ordered PbGe0.5Sn0.5 (Pmm2), at 4.5 GPa by optB88-vdW -> density of states within about 0.2 eV of the Fermi level 0.225 states/eV per atom